Simulation summary

Crystal; Space group; Theory; Result; experimental value
V2NbCN2; Pm, #6; DFT (PBEsol); "mass per unit volume 6.447 g/cm^3; nearest-neighbor distance averaged over all atoms 1.956 Å; lattice parameter a 4.961 Å; unit-cell edge length b 2.785 Å; c-axis lattice parameter 5.029 Å; lattice angle β of the conventional cell 119.5 degrees"; -
metallic silver; Im-3m, #229; DFT (PBE); "mass per unit volume 9.957 g/cm^3; nearest-neighbor distance averaged over all atoms 2.859 Å; lattice parameter a 3.301 Å; Ag-site bond length averaged over the 8 nearest neighbours 2.859 Å"; Ag (phase not stated): density = 10.5 g/cm³ (293 K, cubic)
Ta2O5; Pbam; r2SCAN meta-GGA; "mass per unit volume 6.059 g/cm^3; nearest-neighbor distance averaged over all atoms 1.863 Å; lattice parameter a 5.645 Å; unit-cell edge length b 12.02 Å; c-axis lattice parameter 3.570 Å; shortest Ta–X distance (X any atom) 1.818 Å"; Ta2O5 (phase not stated): density = 8.2 g/cm³ (given as specific gravity)
anhydrous beryllium sulfate; F-43m, #216; DFT (PBE); "mass per unit volume 1.918 g/cm^3; nearest-neighbor distance averaged over all atoms 1.497 Å; lattice parameter a 7.139 Å; Be-site bond length averaged over the 4 nearest neighbours 1.619 Å"; BeSO4 (tetragonal, I-4): density = 2.5 g/cm³ (298 K)
NbMoN2; P6_3/mmc, #194; DFT-LDA; "mass per unit volume 8.970 g/cm^3; nearest-neighbor distance averaged over all atoms 2.152 Å; lattice parameter a 2.848 Å; c-axis lattice parameter 11.43 Å; Nb-site bond length averaged over the 6 nearest neighbours 2.233 Å"; -
Co3Pt2Pd3; P4mm, #99; DFT (PBEsol); "mass per unit volume 13.88 g/cm^3; nearest-neighbor distance averaged over all atoms 2.560 Å; lattice parameter a 3.776 Å; c-axis lattice parameter 7.437 Å; Pd-site bond length averaged over the 12 nearest neighbours 2.714 Å"; -
MgIrP2; R3m, #160; DFT (PBE); "mass per unit volume 5.512 g/cm^3; nearest-neighbor distance averaged over all atoms 2.322 Å; lattice parameter a 3.866 Å; c-axis lattice parameter 19.45 Å; Ir-site bond length averaged over the 4 nearest neighbours 2.276 Å"; -
PbNiHfO4; I4mm, #107; rVV10; "mass per unit volume 9.199 g/cm^3; nearest-neighbor distance averaged over all atoms 2.019 Å; lattice parameter a 3.549 Å; c-axis lattice parameter 14.57 Å; Ni-site bond length averaged over the 4 nearest neighbours 1.845 Å"; -
Y3Si2Br; P-3m1, #164; DFT (PBEsol); "mass per unit volume 4.510 g/cm^3; nearest-neighbor distance averaged over all atoms 2.842 Å; lattice parameter a 4.089 Å; c-axis lattice parameter 10.24 Å; Br-site bond length averaged over the 6 nearest neighbours 3.097 Å"; -
CuBi2O6; P4_2/mnm, #136; r2SCAN meta-GGA; "mass per unit volume 8.372 g/cm^3; nearest-neighbor distance averaged over all atoms 2.050 Å; lattice parameter a 4.808 Å; c-axis lattice parameter 9.912 Å; Cu-site bond length averaged over the 6 nearest neighbours 2.038 Å"; -
tin niobate; R3, #146; DFT (PBEsol); "mass per unit volume 5.453 g/cm^3; nearest-neighbor distance averaged over all atoms 1.953 Å; lattice parameter a 10.50 Å; c-axis lattice parameter 11.50 Å; mean first-shell distance ⟨R⟩ for the Sn site 2.651 Å"; -
Ga3SbTe6; R3m; PBE+D3(BJ); "mass per unit volume 6.703 g/cm^3; nearest-neighbor distance averaged over all atoms 2.845 Å; lattice parameter a 4.097 Å; c-axis lattice parameter 56.06 Å; Ga-site bond length averaged over the 6 nearest neighbours 2.866 Å"; -